Calculated properties

trigonal ordered Mg0.25Cd0.25Hg0.5Se [P3m1], ordered P3m1 structure with 20% unlike-atom pairs by M06-SX => theoretical E_gap 0.91 eV
tetragonal Sc2CrNi9 [P4/mmm], +1.5% [001] uniaxial strain by WC => density of electronic states g(E) within roughly 0.4 eV on either side of the Fermi level 0.860 states/eV per atom, DOS spin polarization near E_F 31.28 %, maximum site-projected spin moment 1.143 Bohr magnetons